monoclinic HfO₂, H-C pair (Hᵢ–C_{O}), at the O site with 4 Hf neighbors (average distance 2.20 Å), spin moment 1 μB in the 0 charge state and 0 μB in the -1 charge state, with the 0 charge state in a metastable structure | HSE06 (remark: one charge is never the lowest (negative U); such energies were too low in their lab check) | vertical emission energy for recombination of a conduction band electron with the defect in charge state 0 2.06 eV | E_abs for electron photoemission to the conduction band from q = -1 (vertical) 4.16 eV